SrYIr4C4 (#22) / rSCAN (remark: doubtful: it includes the strain energy of another functional's geometry) / formation energy per atom: 0.07 eV atom⁻¹
Bi4Si3O12 (#220) / MACE-MPA-0 (machine-learned potential) / formation energy per atom: -2.20 eV atom⁻¹
rutile HfO2 / GGA-PBEsol (remark: doubtful: it includes the strain energy of another functional's geometry) / formation energy per atom: -3.50 eV atom⁻¹ [measured: HfO2 (monoclinic, P21/c): formation enthalpy -1117.6 kJ/mol (298 K, combustion calorimetry)]
MgFeSn2H6 (Amm2) / GGA-PBE / formation energy per atom: 0.30 eV atom⁻¹
GaAlN2 (P3m1) / SevenNet-0+D3(BJ) (machine-learned potential) / formation energy per atom: -1.08 eV atom⁻¹
B2 TaRu (Pm-3m) / RPBE / formation energy per atom: -0.27 eV atom⁻¹
SrAg4PbO4 (#5) / MACE-MPA-0 (machine-learned potential) / formation energy per atom: -0.95 eV atom⁻¹
Ta3Ga2 (#127) / PW91 (remark: doubtful: it includes the strain energy of another functional's geometry) / formation energy per atom: -0.23 eV atom⁻¹
MnCo2Ni (#51) / PET-OMat-S (machine-learned potential) / formation energy per atom: 0.01 eV atom⁻¹
cubic perovskite PbTiO3, started as Pm-3m / r²SCAN (remark: doubtful: it includes the strain energy of another functional's geometry) / formation energy per atom: -2.50 eV atom⁻¹ [measured: PbTiO3 (P4mm): formation enthalpy -1195 kJ/mol (298 K)]
cubic ZrO2 / LDA (remark: doubtful: it includes the strain energy of another functional's geometry) / formation energy per atom: -3.80 eV atom⁻¹ [measured: ZrO2 (monoclinic, P21/c): formation enthalpy -1080 kJ/mol (298 K)]
Sr2BiNbO6 (#123) / SevenNet-l3i5 (machine-learned potential) / formation energy per atom: -2.22 eV atom⁻¹
Hf4ZrCN4 (#160) / SevenNet-l3i5 (machine-learned potential) / formation energy per atom: -1.65 eV atom⁻¹
PdSb (#216) / GGA-PBE / formation energy per atom: -0.05 eV atom⁻¹
TaWMoP3 (P3m1) / r²SCAN (remark: doubtful: it includes the strain energy of another functional's geometry) / formation energy per atom: -0.68 eV atom⁻¹
CuSbTeSe (#160) / GGA-PBEsol / formation energy per atom: -0.06 eV atom⁻¹